{"compound": "hydroxylated (-111) surface of monoclinic HfO2 with 2.3 terminal and 2.3 bridging OH groups per nm²", "system": "N atom (in C9H17HfN2; bonded to 2 C and Hf, and to Hf of the surface; one of 2 alike) of the adsorbed product of the step O-H* + HfCp(NMe2)3 → O-Hf(C5H5)(NMe2)2* + HNMe2, adsorbed at a surface density of 0.76 × 10¹⁴ per cm²", "method": "r2SCAN+rVV10", "remark": "the product may have lower forms", "length of the shortest nitrogen–carbon bond [Å]": 1.47, "longest N–C bond [Å]": 1.48, "N-Hf bond distance [Å]": 2.21, "N–Hf bond length to the surface [Å]": 2.36, "perpendicular height above the outermost heavy atom of the adsorbate-free substrate [Å]": 0.6}